Calculated properties

gallium(III) nitride (GaN), Li-for-Ga substitution neighboring an As-for-N substitution, net charge -2 e / DFT-r2SCAN (remark: such values missed their lab check, which had only other elements) / initial-state Ga 2p binding-energy shift from the perfect crystal (one atom 2.9 Å from the defect's centre): -0.77 eV / initial-state Ga 2p binding-energy shift from the perfect crystal (mean over 2 atoms 3.0 Å from the defect's centre): -0.78 eV / initial-state Ga 2p binding-energy shift from the perfect crystal (mean over 4 atoms 3.2 Å from the defect's centre): -0.94 eV / initial-state Ga 2p binding-energy shift from the perfect crystal (mean over 3 atoms 3.6 Å from the defect's centre): -0.93 eV
gallium(III) arsenide (GaAs), Li at an interstitial site neighboring a C-for-As substitution, net charge 0 e / DFT-r2SCAN (remark: such values missed their lab check, which had only other elements; one k-point can split like atoms by about 0.3 eV) / initial-state Ga 2p binding-energy shift from the perfect crystal (mean over 3 atoms 2.1 Å from the defect's centre): 0.07 eV / initial-state Ga 2p binding-energy shift from the perfect crystal (one atom 3.2 Å from the defect's centre): 0.09 eV / initial-state Ga 2p binding-energy shift from the perfect crystal (mean over 3 atoms 3.7 Å from the defect's centre): 0.06 eV / initial-state Ga 2p binding-energy shift from the perfect crystal (mean over 5 atoms 5.4 Å from the defect's centre): -0.11 eV / initial-state Ga 2p binding-energy shift from the perfect crystal (mean over 3 atoms 5.5 Å from the defect's centre): 0.15 eV
gallium(III) phosphide (GaP), P vacancy neighboring a Mg-for-Ga substitution, net charge -2 e / DFT-r2SCAN (remark: such values missed their lab check, which had only other elements; one k-point can split like atoms by about 0.3 eV) / initial-state Ga 2p binding-energy shift from the perfect crystal (one atom 2.3 Å from the defect's centre): -1.12 eV / initial-state Ga 2p binding-energy shift from the perfect crystal (one atom 2.5 Å from the defect's centre): -0.05 eV / initial-state Ga 2p binding-energy shift from the perfect crystal (one atom 2.6 Å from the defect's centre): -0.05 eV / initial-state P 2p binding-energy shift from the perfect crystal (mean over 2 atoms 3.1 Å from the defect's centre, the lower in value of 2 sorts there): -1.11 eV / initial-state P 2p binding-energy shift from the perfect crystal (one atom 3.1 Å from the defect's centre, the higher in value of 2 sorts there): -0.96 eV / initial-state P 2p binding-energy shift from the perfect crystal (mean over 2 atoms 3.7 Å from the defect's centre): -0.39 eV
gallium antimonide (GaSb), S-for-Sb substitution, net charge +1 e / DFT-r2SCAN (remark: such values missed their lab check, which had only other elements; one k-point can split like atoms by about 0.3 eV) / initial-state Ga 2p binding-energy shift from the perfect crystal (mean over 2 atoms 2.5 Å from the defect's centre): 0.76 eV / initial-state Ga 2p binding-energy shift from the perfect crystal (mean over 2 atoms 2.6 Å from the defect's centre): 0.76 eV / initial-state Sb 3d binding-energy shift from the perfect crystal (mean over 11 atoms 4.3 Å from the defect's centre): 0.22 eV